Simulation summary

compound, symmetry, case, theory, remark, result
"hydroxylated monoclinic HfO2(-111), with 2.3 terminal OH and 2.3 bridging OH per nm²", -, "band of the bend of OH bonded to two Hf (the lower in wavenumber of 2 such; one mode per cell) at the reacting site before the step Mo(CO)6 → Mo(CO)5* + CO, 1.3 nm² cell", DFT (PBEsol), not checked against measurements, IR intensity per cell with the field normal to the surface 26 km/mol
two-atom system of uncharged He and Sb in free space, -, "lowest electronic state found, head-on collision, by centre-of-mass energy", scalar-relativistic r2SCAN, not checked against measurements, minimum internuclear distance at a collision energy of 1000 eV 0.2854 angstrom; minimum internuclear distance at a collision energy of 3000 eV 0.1624 angstrom
Mo3Si, Pm-3n, V_Mo–O complex, DFT (r2SCAN), not checked against measurements, log10 of the vacancy-to-host-atom ratio at which half of the oxygen is trapped at 100 °C -29.7; log10 of the vacancy-to-host-atom ratio at which half of the oxygen is trapped at 400 °C -16.8; log10 of the vacancy-to-host-atom ratio at which half of the oxygen is trapped at 800 °C -10.8
Sn-substituted perovskite CaTiO3 (4 Sn on Ti sites per 8 formula units), -, "one quasi-random cell, stress-free, space group P1, pseudocubic axes a ≤ b ≤ c", DFT (PBEsol), the same calculation in PBEsol on the r2SCAN+rVV10 structure missed its lab check, high-frequency dielectric constant along a 4.99; ε_∞ (E ∥ b) 4.97; high-frequency relative permittivity parallel to the c axis 4.97
in-plane diffusion of F in the Σ3 (112)/[1-10] symmetric tilt GB of BCC W, -, -, DFT (PBEsol), the same calculation in r2SCAN missed its lab check, E_seg relative to the most stable bulk W site (negative = bound) -1.01 eV
"trisilylamine adsorbed on 4H-SiC(0001), with one H on each top Si atom", -, "coverage 1.02 per nm², intact", HSE06-D3//r2SCAN+rVV10, not checked against measurements, binding energy to the surface (negative if bound) -0.56 eV
amorphous Al2O3 with 7.2 OH per nm², -, "reaction C2H3O2* + H* → AcOH at a full inhibitor layer of acetic acid (bound by AcOH + OH* → C2H3O2* + H2O; 5.4 per nm²), 1.11 nm² cell", rev-vdW-DF2//r2SCAN+rVV10, r2SCAN+rVV10 missed its lab check on layers' densities and losses; one patch of a glass that a learned potential made; other bonds change too; the slab has a lower form, "energy change of reaction, with the gaseous product released from the surface 1.57 eV; ΔE_des (gaseous product) 0.34 eV"
Si (Fd-3m) with As on 0.781% of the Si sites (3.9×10²⁰ cm⁻³), -, "periodic array of neutral dopants, at the undoped r2SCAN lattice, no spin-orbit coupling", TASK on r2SCAN geometries, not checked against measurements, band velocity at E_F normalised to the undoped value after correction for band folding by the dopant array 0.98; Fermi-surface spectral weight of the unfolded band 87 %; As-projected weight of the band at E_F 3.9 %; pre-doping band weight on the replaced atom at E_F 0.8 %
gaseous TaCl4(NHMe)⁺, -, "doublet, cation of: tetrachloro(methylamido)tantalum", ωB97X-D3(BJ), -, zero point energy (ZPE) 1.591 eV
"Cl2 on a (2×1)-O overlayer at threefold hollows on Mo(110), θ_O = 1/2 ML", -, "coverage 0.89 per nm², reacted: split into 2 × Cl (on Mo), 1 Cl-Cl bond opened", RPBE, -, shortest bond from adsorbate Cl to surface Mo 2.50 angstrom
low-density amorphous structure of InGaZnO4 at 5.53 grams per cubic centimetre, -, "O atom (neighbours Ga at 1.90 Å (which has 3 O), Ga at 1.91 Å (4 O), Ga at 1.93 Å (4 O); 2.35 Å from the defect) at an O vacancy (charge +1; the missing O was bonded to 1 In, 1 Ga and 1 Zn; nearest metals Ga at 1.7 Å, Zn at 1.9 Å, In at 2.3 Å, Ga at 2.8 Å and Ga at 3.3 Å)", HSE06 on r2SCAN geometries, not checked against measurements; a learned potential made the glass; this form is never the stable one in HSE06, ¹⁷O a_iso -55.7 MHz; ¹⁷O hyperfine coupling A_xx (smallest-magnitude principal value) -43.1 MHz; principal value of A(¹⁷O) with the second-largest magnitude -43.6 MHz; largest-magnitude principal component of the oxygen-17 hyperfine interaction -80.3 MHz
two-atom system of uncharged Mg and Ba in free space, -, "lowest electronic state found, relative to the separate atoms", scalar-relativistic CCSD(T), "not checked against measurements; less sure, as one determinant describes the pair poorly", interatomic potential at 0.45 Å 1676.1 eV; interatomic potential at 3.25 Å 0.439 eV; interatomic potential at 3.5 Å 0.185 eV
wurtzite AlN with In on 8.33% of the cation sites, -, "stress-free, one quasi-random Al44In4N48 cell", r2SCAN+rVV10, this method missed its lab check, optical dielectric constant normal to the c-axis 4.38; ε_zz^∞ (z ∥ c) 4.58
"TaN(100) (cubic, clean, distorted)", -, "surface Ta atom (bonded to 5 N, and to N of the adsorbate; 0.6 Å below the adsorbate-free surface's top heavy atom) beside intact adsorbed SiMe3(NMe2), coverage 0.65 per nm²", RPBE ΔSCF on r2SCAN+rVV10 geometries, "its lab check passed, but had no case like this; the thin slab distorts; the surface is metastable, as it has a lower form; the slab is probably too thin, so it may be 0.4 eV off; at best metastable, as a reacted form is lower", Ta 4f7/2 binding energy shift relative to the substrate peak -0.03 eV
HF-induced Si–N scission of Si(OSiH3)(NH2)2-NHSiH3 (SiON cluster model) in water, -, "3 further explicit waters, etchant at 1 mol/L, associative path", r2SCAN-D4/SMD//B3LYP-D4, "this method missed its lab check; probably overstates the barrier, as another protonated group would leave first; ωB97M-V's Si-N barriers are far below those from measured etch rates", activation free energy at 25 °C (largest rise from the reactants or any earlier minimum) 59.6 kJ mol⁻¹; log10 of the per-bond transition state theory rate in s⁻¹ at 25 °C in 1 M etchant 2.4
"AlMe2(OiPr) adsorbed on Si(111), with one H on each top Si atom", -, "coverage 0.87 per nm², intact", ωB97M-V//r2SCAN+rVV10, "not checked against measurements; counts from the monomer, though the vapour can be largely dimers", binding energy to the surface (negative if bound) -0.56 eV
zinc-blende Ge0.5Si0.5, F-43m, "B dopant on a Si site, ordered model, charge -1, no free-carrier scattering, 1e20 defects/cm³", HSE06 (partly with r2SCAN force constants) + T-matrix and Boltzmann transport, "the same calculation in r2SCAN missed its lab check on dopants that give free carriers; the real, disordered material conducts heat much less well", κ_lat at 300 K with the defects modeled as pure mass disorder 125 W m-1 K-1; lattice thermal conductivity at 300 K with defect scattering from force-constant changes only 108 W m-1 K-1
bare Rh(111), -, "surface Rh atom (bonded to 9 Rh, and to Cl of the adsorbate; level with the adsorbate-free surface's top heavy atom; one of 5 alike) beside reacted SiCl4 (split into Cl3Si (on Rh) and Cl (on Rh)), coverage 1.01 per nm²", PBEsol ΔSCF on r2SCAN+rVV10 geometries, "its lab check passed, but had no case like this; other products may be lower", Fermi-referenced Rh 3d5/2 XPS binding energy calibrated to a single measured peak 306.87 eV; Rh 3d5/2 binding energy shift relative to the substrate peak -0.35 eV
a-InGaZnO (In:Ga:Zn = 2:3:1), -, "O atom (neighbours Ga at 1.83 Å (which has 3 O), Ga at 1.90 Å (4 O), In at 2.48 Å (6 O); 3.06 Å from the defect) at an O vacancy holding one H (charge 0; as H on metal; the missing O was bonded to 1 In and 2 Ga; nearest metals Ga at 1.8 Å, Ga at 1.9 Å, In at 2.2 Å, Ga at 3.5 Å and Ga at 3.8 Å)", HSE06 on r2SCAN geometries, not checked against measurements; a learned potential made the glass; this form is never the stable one in HSE06, ¹⁷O a_iso -33.1 MHz; ¹⁷O hyperfine coupling A_xx (smallest-magnitude principal value) -17.7 MHz; principal value of A(¹⁷O) with the second-largest magnitude -18.5 MHz; largest-magnitude principal component of the oxygen-17 hyperfine interaction -63.2 MHz
clean Ru(0001), -, "reaction TiCl4 → TiCl3* + Cl* at a full inhibitor layer of acetic acid (bound by AcOH → C2H3O2* + ½ H2; 7.6 per nm²), less one molecule per cell,, 1.57 nm² cell, gas at 10 Pa", transition-state theory on r2SCAN+rVV10, "not checked against measurements; from a constrained structure, not a true saddle; includes a rearrangement of the surface; the top may be a constrained point on the way into the layer; with estimated vibrations", "log10(A / s⁻¹) for the reaction from the adsorbed state at 250 °C 13.0; log10 k_fwd (k_fwd in s⁻¹, adsorbed reactant) at 250 °C 8.9"
wurtzite CdS, -, interstitial As, DD-RSH-CAM, this charge state isn't settled, "nearest-neighbour As–S distance, charge state +3 2.30 angstrom; nearest-neighbour As–S distance, charge state +1 2.27 angstrom; nearest-neighbour As–S distance, charge state 0 2.23 angstrom; nearest-neighbour As–S distance, charge state -1 2.27 angstrom"
reaction W(C6H6)2⁺(g) → W(C6H6)⁺(g) + C6H6(g), -, -, ωB97M-V//ωB97X-D3(BJ), not checked against measurements, fragmentation energy at 0 K 4.79 eV
gas-phase reaction TaBr → Ta + Br, -, -, CCSD(T)//PBE0-D3(BJ), spin-orbit coupling is treated only roughly; a ground state's spin is unsure, bond dissociation enthalpy (BDE) at 298 K 334.7 kJ mol⁻¹
bulk GaF3 crystal, R-3c, etch reaction GaF3(s) + 2 PMe3(g) → GaF3(PMe3)2(g), ωB97M-V//r2SCAN+rVV10, only r2SCAN+rVV10 has a lab check's verdict, energy of the overall reaction per atom removed 0.37 eV
adsorbed H2 on the Ru/Si-terminated (110) surface of CsCl-type RuSi, -, -, rev-vdW-DF2, this method missed its lab check on binding energies, "ΔG_ads (harmonic approximation, 200 °C, 10 Pa) 0.64 eV; ΔG_ads (harmonic approximation, 300 °C, 10 Pa) 0.84 eV; ΔG_ads (harmonic approximation, 400 °C, 10 Pa) 1.03 eV"
a-Si3N4 surface model with 4.3 NH2 sites and 4.3 NH sites per nm², -, "etch step (*N)3Si(NH2) + HF(g) → (*N)2SiF(NH2) + *NH (HF breaking the Si-N back bond), at the Si that starts bonded to N at 1.72, N at 1.75, N at 1.77 and N at 1.77 Å, whose 1.77 Å bond breaks, 1.16 nm² cell", HSE06-D3(BJ)//r2SCAN+rVV10 with a CCSD(T) cluster correction, "r2SCAN+rVV10 missed its lab check on barriers; a higher saddle may lie on the way; its edge-sharing tetrahedra may be unusually reactive; one patch of a glass that a learned potential made; one site of one small amorphous model; the saddle covers only a later part of the step; the saddle covers only part of the step; the surface is metastable, as it has a lower form", reverse barrier height 2.22 eV
reaction Al(CH3CH(CH2)CH3)2Cl* → Al(CH3CH(CH2)CH3)Cl* + CH3CH(CH2)CH3* on Al-terminated θ-CuAl2(001), -, -, r2SCAN+rVV10//rev-vdW-DF2, this method puts whole depositions too far uphill, Δ_rE for separately adsorbed species -0.05 eV
amorphous oxide of Ga and Zn in the atomic ratio 2:1, -, "O atom (bonded to 2 Ga and 1 Zn at 1.86 to 2.04 Å), defect-free, quenched sample 1", DFT (r2SCAN), such values missed their lab check; a learned potential made the glass, ¹⁷O QCC (C_Q) 4.11 MHz; asymmetry parameter η of the electric field gradient tensor 0.17
amorphous In-Ga-Zn oxide (In:Ga:Zn = 3:1:2), -, "O atom (bonded to 2 In, 1 Ga and 1 Zn; to 1 In, 1 Ga and 1 Zn without the defect; 3.27 Å from the defect) at an O vacancy holding one H (charge +1; as H on metal; the missing O was bonded to 3 In; nearest metals In at 2.0 Å, In at 2.3 Å, In at 2.5 Å, Zn at 3.6 Å and In at 3.7 Å)", DFT (r2SCAN), "not checked against measurements; a learned potential made the glass; without the cell's charged background, about 0.2 eV higher per unit of positive charge; with the core hole its sign may differ", initial-state O 1s binding energy relative to the average for oxygen in the defect-free film 0.25 eV; initial-state O 1s core-level binding energy shift relative to the same atom in the defect-free structure 0.23 eV
Ta2Se, P4/nmm, r2SCAN structure, PBEsol + Boltzmann transport with a constant mean free path, "the same calculation in r2SCAN missed its lab check; without dispersion, so weakly bound layers or chains may lie too far apart; the mean Hall coefficient's sign depends on the scattering that is assumed; so anisotropic that a polycrystal's value can lie far from the mean", "ordinary Hall coefficient for B ∥ a and ω_cτ ≪ 1 at 295 K (R_H < 0 for electrons) -5.61 ×10⁻¹⁰ m³/C; ordinary part of the weak-field Hall coefficient at 295 K for H//c (R_H < 0 if electron-like) -2.07 ×10⁻¹⁰ m³/C; orientation-averaged normal Hall coefficient at 295 K (low field, negative for n-type conduction) -4.43 ×10⁻¹⁰ m³/C"
the aqueous cleavage of the Si-F bond of SiH3-F by water, -, "3 further explicit waters, in pure water, associative path", LC-ωPBE-D3(BJ)/SMD//B3LYP-D4, "this method missed its lab check; in ωB97M-V/SMD it lies below a neighboring minimum, so is no barrier from that side", "ΔG(separated reactants → TS2) at 25 °C with 2 H transfers in TS2 56.3 kJ mol⁻¹; TS3 free energy relative to infinitely separated reactants (Si–F scission with 2 H transfers, T = 25 °C) 57.5 kJ mol⁻¹"
[Co(C2H5O7P2)(H2O)4]⁻ in aqueous solution, -, "octahedral, quartet, ligand bound by 2 phosphoryl O, protonated at alcohol O and phosphoryl O; ligand, in any protonation state: 1-hydroxyethane-1,1-diphosphonate", B3LYP-D4/C-PCM with no outer waters, -, harmonic wavenumber of the highest-frequency mode 3828 1/cm